{"formula": "NaAlSnP₂", "sg": "#160", "xc": "HSE06 hybrid DFT", "calculated bandgap [eV]": 1.38}
{"formula": "MgTi4C3N2", "sg": "R-3m", "xc": "DFT (PBEsol)", "calculated bandgap [eV]": 0.00}
{"formula": "Cd3Zn4Al4Se12", "sg": "P1", "xc": "r2SCANh", "calculated bandgap [eV]": 2.89}
{"formula": "LuCuSe₂", "sg": "#62", "xc": "DD-r2SCANH with spin-orbit coupling", "calculated bandgap [eV]": 2.27}
{"formula": "HgW₂Se₂S₂", "sg": "#164", "xc": "HSE06 hybrid DFT", "calculated bandgap [eV]": 0.68}
{"formula": "Mg₁₁Al₂O₂(NH)₂(CN₂)₉Cl₂", "sg": "#164", "xc": "HSE06 hybrid DFT", "calculated bandgap [eV]": 0.99}
{"formula": "KHf₂SbS₆", "sg": "#162", "xc": "r2SCAN meta-GGA", "calculated bandgap [eV]": 1.95}
{"formula": "KCuSc₂Se₄", "sg": "#63", "xc": "HSE06 hybrid DFT", "calculated bandgap [eV]": 1.46}
{"formula": "SrSn₂As₂", "sg": "#166", "xc": "r2SCAN meta-GGA", "calculated bandgap [eV]": 0.00}
{"formula": "Al₂SnSe₄", "sg": "#66", "xc": "HSE06 hybrid DFT", "calculated bandgap [eV]": 2.35}
{"formula": "TiTa5Re10N24", "sg": "C2/m", "xc": "r2SCAN meta-GGA", "calculated bandgap [eV]": 0.00}
{"formula": "Ca₂BeP₂", "sg": "#72", "xc": "HSE06 hybrid DFT", "calculated bandgap [eV]": 1.50}
{"formula": "LaGdUO₆", "sg": "#12", "xc": "HSE06 hybrid DFT", "calculated bandgap [eV]": 3.16}
{"formula": "Ag2Au4Ga3Al3O12", "sg": "C2/m", "xc": "HSE06 hybrid DFT", "calculated bandgap [eV]": 1.92}
{"formula": "AgF₃", "sg": "#15", "xc": "HSE06 hybrid DFT", "calculated bandgap [eV]": 1.71}
{"formula": "ordered Cd₀.₅Zn₀.₅I₂", "sg": "#164", "xc": "HSE06 hybrid DFT", "calculated bandgap [eV]": 1.18}
{"formula": "ThOs₂P₂", "sg": "#62", "xc": "HSE06 hybrid DFT", "calculated bandgap [eV]": 0.61}
{"formula": "RbFeSe₂", "sg": "#15", "xc": "HSE06 hybrid DFT", "calculated bandgap [eV]": 2.05}
{"formula": "HfSnO4", "sg": "Cmmm", "xc": "r2SCAN+rVV10", "calculated bandgap [eV]": 3.08}
{"formula": "InO(NO₃)", "sg": "#2", "xc": "HSE06 hybrid DFT", "calculated bandgap [eV]": 3.83}
{"formula": "(CO2)(TeF6)2", "sg": "C2/m", "xc": "DD-r2SCANH with spin-orbit coupling", "calculated bandgap [eV]": 8.72}
{"formula": "Li₂CaMgAl₂N₄", "sg": "#7", "xc": "r2SCAN meta-GGA", "calculated bandgap [eV]": 3.65}
{"formula": "Hf₁₂O₂₃", "sg": "#8", "case": "spin polarization neglected", "xc": "r2SCAN meta-GGA", "calculated bandgap [eV]": 1.88}
{"formula": "Na₇EuBe₈SiO₄(AsO₄)₇", "sg": "#82", "xc": "HSE06 hybrid DFT", "calculated bandgap [eV]": 2.41}